DFT results

compound	system	theory	energy of zero-point vibrations [eV]
gaseous CoEt(CO)4⁺	doublet, cation of: tetracarbonyl(ethyl)cobalt	ωB97X-D3(BJ)	2.675
gaseous MnCp(CO)2(NH3)⁻	doublet, in loosely held pieces, anion of: amminedicarbonyl(cyclopentadienyl)manganese	ωB97X-D3(BJ)	3.708
gaseous GaCp3⁺	doublet, rearranged, cation of: tris(cyclopentadienyl)gallium	ωB97X-D3(BJ)	6.836
gaseous CoCp(C2Me2)⁺	quartet, cation of: (2-butyne)(cyclopentadienyl)cobalt	ωB97X-D3(BJ)	4.675
gaseous Sc(OEt)3	name: triethoxoscandium	ωB97X-D3(BJ)	5.734